Computed values

Crystal	Symmetry	System	Theory	Density of states within about 0.4 eV of the Fermi level [states/eV per atom]
Al5W	P6322, hexagonal	Zn incorporated on the W sublattice (Zn_W), 1 in 8	HSE06 hybrid DFT	0.209